Calculated properties

Li$_{2}$TlInTe$_{4}$ (I$\bar{4}$)
functional: r2SCAN+rVV10
electron occupation of the 6s subshell per thallium atom: 1.3
Tl 6s-band center vs. VBM (occupied states): -6.27 eV
electron occupation of the 6p subshell per thallium atom: 1.6
electron occupation of the 5s subshell per indium atom: 1.1
In 5s-band center vs. VBM (occupied states): -5.60 eV
electron occupation of the 5p subshell per indium atom: 1.7

PbSn$_{3}$S$_{4}$ (Pm)
functional: r2SCAN+rVV10
mean atoms-in-molecules (AIM) charge on Pb: 1.03 e
mean atoms-in-molecules (AIM) charge on Sn: 1.03 e
mean atoms-in-molecules (AIM) charge on S: -1.03 e

K$_{2}$ScSi$_{4}$O$_{10}$F (I4/m)
functional: r2SCAN shifted to the HSE06 gap
n$_{∞}$: 1.55
high-frequency dielectric constant ε$_{∞}$: 2.40
index of refraction n for 589 nm light: 1.56
long-wavelength birefringence: 0.021
Δn at 589 nm: 0.023
constringence: 70

Rb$_{3}$V$_{2}$Cl$_{9}$ (P6$_{3}$/mmc)
functional: r2SCAN+U+rVV10
spin splitting between the valence band edges: 1.07 eV
energy of the other spin channel's band edge above the conduction band minimum: 1.08 eV

FrTl$_{5}$F$_{6}$ (C2/m)
functional: r2SCAN shifted to the HSE06 gap
refractive index at 589 nm at 44° to the c axis: 1.97
n(589 nm) at 27° from the a axis: 1.99
refractive index along the b axis at 589 nm: 2.00

CsK$_{5}$O$_{2}$I$_{2}$ (Cmmm)
functional: r2SCAN+rVV10 shifted to the HSE06 gap
theoretical energy difference ΔE (absorption onset minus band gap): 0.28 eV
direct absorption edge (α = 10 μm⁻¹): 4.64 eV
coefficient of direct absorption for 589 nm light: 0.37 per μm
ideal solar cell efficiency η (thickness L = 0.5 μm, direct absorption): 14.9 %

MoCrAl$_{2}$B$_{2}$ (Amm2)
functional: DFT-r2SCAN
real part ε$_{1}$ of the complex permittivity for 633 nm light: 18
optical dielectric constant (imaginary part, 633 nm): 21

Y$_{2}$Ir$_{2}$Cu (Immm)
functional: DFT-r2SCAN
mean imaginary part of the interband dielectric function from 800 to 2500 nm: 32

Ba$_{4}$SrNb$_{3}$O$_{12}$ (Im$\bar{3}$m)
functional: DFT-r2SCAN
reflectivity at 450 nm: 14 %
reflectivity at 550 nm: 13 %
reflectivity at 633 nm: 11 %
reflectivity at 650 nm: 10 %

Nb$_{3}$Sb(PO$_{4}$)$_{6}$ (R3)
functional: DFT-r2SCAN
theoretical bandgap: 1.98 eV

La$_{3}$Pd$_{7}$Si$_{4}$ (C2/m)
functional: DFT-r2SCAN
unscreened Drude plasma frequency ħω_p: 2.70 eV
minimum unscreened ħω_p over polarizations: 2.31 eV
lowest plasmon frequency: 14.06 eV
percentage of solar radiation absorbed by an opaque slab: 46 %
T$_{vis}$ of a 10 nm film: 26 %
width of the energy range where the principal components of Re ε differ in sign: 0.00 eV

Zr$_{4}$MnNiP$_{2}$ (Pm)
functional: DFT-r2SCAN
absolute value of eQV_zz/h at the nickel nucleus: 8.60 MHz
highest ν$_{NQR}$(Ni): 4.46 MHz